First-principles data

| formula | symmetry | case | theory | density of states within about 0.2 eV of the Fermi level [states/eV per atom] |
|---|---|---|---|---|
| tetragonal ordered Zr₀.₆Ti₀.₄N | I4/mmm | (110) slab, 8.9 Å thick film | r2SCAN+D3(BJ)-ATM | 0.416 |
| tetragonal Al₄ScY₃ | P4/mmm | (110) slab, 12.4 Å thick film | HSEsol | 0.378 |
| tetragonal HfZnZr₄ | P4/mmm | (110) slab, 8.9 Å thick film | HSE | 1.298 |
| tetragonal Al₂Ir₂NiRu₃ | P4/mmm | - | optB88-vdW | 0.722 |